| Compound | Space group | Case | Functional | Remark | Result |
|---|---|---|---|---|---|
| Li single atom + 21.8° 5/7 tilt GB (B-B bonds) in free-standing h-BN monolayer | - | TS for passing through the sheet | r²SCAN+rVV10 | - | height above the mid-plane of the sheet 0.12 Å; electrons lost by Li according to Bader charge analysis 0.83 e; Hirshfeld magnetic moment of Li 0.06 Bohr magnetons; total magnetization 1 Bohr magnetons; shortest lithium–nitrogen distance 1.67 Å; shortest lithium–boron distance 1.75 Å |
| wurtzite GaN doped with Si (6.25% of cation sites), charge-compensated by cation vacancies (2.08% of cation sites) | - | zero stress, single Ga$_{44}$Si$_3$N$_{48}$ SQS, monodomain state | DFT (LDA) | not checked against measurements | piezoelectric modulus e$_{33}$ 0.84 C/m2; piezoelectric modulus e$_{31}$ -0.45 C/m2; piezoelectric modulus e$_{15}$ -0.33 C/m2; piezoelectric modulus e$_{31}$,f of a laterally clamped film -0.65 C/m2 |
| gaseous CF3CH2⁺ | - | singlet, rearranged, cation of: 2,2,2-trifluoroethyl radical | ωB97X-D3(BJ) | - | least positive Hirshfeld charge at a single F center -0.03 e; highest q$_{Hirshfeld}$ among the F atoms 0.13 e |
| C | Fd-3m | B on C's site next to interstitial H, charge 0, C1 but nearly Cs symmetry, atom: the defect's B, with 1 H and 4 C as neighbours | DFT-r2SCAN | - | Einstein wavenumber ν̃_E in the stiffest direction with the remaining atoms held fixed 1113 cm⁻¹; ν̃_E (intermediate-stiffness axis, all other atoms fixed) 1094 cm⁻¹; Einstein wavenumber along the softest principal axis (all other atoms fixed) 741 cm⁻¹ |
| clean AlN(10-10) | - | F atom (bonded to W; F-W 1.87 Å) of intact adsorbed WF6, adsorption density 1.08 nm⁻² | PBEsol ΔSCF on r²SCAN+rVV10 geometries | its lab check passed, but had no case like this; partly dissociated, with a bond stretched by over 18%; at best metastable, as a reacted form is lower; less sure, as electrons probably drifted into a level that the hole pulls down | binding energy E$_b$ of the fluorine 1s level with respect to the vacuum level of the surface without adsorbates (calibrated to one measured line) 689.95 eV |
| reaction Ir(MeCp)(cod)* → Ir(cod)* + (MeCp)* on Ir(111) | - | cod: 1,5-cyclooctadiene | r²SCAN+rVV10//rev-vdW-DF2 | the same calculation in rev-vdW-DF2 missed its lab check; the saddle is mainly another motion than the bond's breaking | activation energy (E$_a$) relative to the adsorbed reactant state 0.91 eV; E$_{TS}$ relative to the gas-phase reactant -0.73 eV |
| free-standing (001) slab of monoclinic (P21/c) Hf$_{0.5}$Zr$_{0.5}$O$_2$ with 6 cation layers | - | alternate-plane Hf/Zr ordering, with in-plane lattice relaxation, areas of the bulk-truncated slab, bare surfaces | r²SCAN+rVV10 | not checked against measurements | E(parent bulk) − E(monoclinic P21/c bulk) 0.4 meV per cation |
| clean molybdenum (110) surface | - | reaction CH3S* + H2 → MeSH + H* at a full inhibitor layer of methanethiol (bound by MeSH → CH3S* + ½ H2; 7.8 per nm²), 1.54 nm² surface unit cell | RPBE//r²SCAN+rVV10 | r2SCAN+rVV10 missed its lab check on layers' densities and losses | transition-state energy relative to the adsorbed state 1.44 eV; energy of the transition state with respect to the separated reactants 1.46 eV; final-state energy with products adsorbed, relative to reactants at infinite separation 1.26 eV; reaction energy including product desorption, relative to the separated reactants 0.17 eV; ΔE$_r$ for non-interacting reactants going to non-interacting products, with the surface annealed -0.41 eV; desorption energy E$_{des}$ of the gas-phase product -1.10 eV |
| an isolated pair of neutral Cl and Pt atoms | - | lowest electronic state found, relative to the separate atoms | scalar-relativistic ωB97M-V | not checked against measurements; lacks spin-orbit coupling, which matters here | interaction energy ΔE$_{int}$ at 1.6 Å 4.171 eV; interaction energy ΔE$_{int}$ at 1.8 Å -1.229 eV; interaction energy ΔE$_{int}$ at 2 Å -3.028 eV |
| reaction RuCp2(g) + 25/3 O3(g) → Ru(s) + 10 CO2(g) + 5 H2O(g) | - | - | CCSD(T) with measured sublimation enthalpies | - | ΔH$_{rxn}$(298 K) -68.35 eV |
| polar orthorhombic (Pca21) ZrO2 with Tb on 6.25% of the cation sites and compensating vacancies on 1.56% of the O sites | - | stress-free, one quasi-random Zr30Tb2O63 cell | DFT-r2SCAN | not checked against measurements | bulk modulus (Voigt–Reuss–Hill average) 205 GPa; G$_H$ 96 GPa |
| oxidative addition Pt(PF$_3$)$_3$(g) + H$_2$(g) → PtH$_2$(PF$_3$)$_3$(g) | - | - | transition-state theory with Eckart tunneling on PW6B95-D3(BJ)//ωB97X-D3(BJ) | the same calculation in ωB97M-V missed its lab check on rates; part of the path wasn't followed, so the barrier may be higher; may be far slower at low pressure | log₁₀[k$_∞$(100 °C)/(cm³ molec⁻¹ s⁻¹)] -17.0; log₁₀[k$_∞$(200 °C)/(cm³ molec⁻¹ s⁻¹)] -15.8; log₁₀[k$_∞$(300 °C)/(cm³ molec⁻¹ s⁻¹)] -15.0; log₁₀[k$_∞$(400 °C)/(cm³ molec⁻¹ s⁻¹)] -14.4 |